{"formula": "In1 O14 Sc3 Si4", "sg": "R-3m", "xc": "SevenNet-0 (machine-learned potential)", "remark": "doubtful: the cell and its end members may not have kept one structure", "E_mix (ref. In2Si2O7 and Sc2Si2O7, both Fd-3m) [meV atom⁻¹]": 4.167}